DFT results

We ran a learned potential, on a structure that the potential relaxed and DFT didn't on tetragonal Zr11Al9 (P-4) and found that its MLIP-relaxed volume (no DFT relaxation) is 19.85 Å3/atom, its MLFF formation energy E_form of the MLFF-optimised structure without DFT re-optimisation is -0.432 eV/atom and its ML-potential decomposition energy (negative if stable, structure relaxed by the potential and not by DFT) is 58 meV per atom.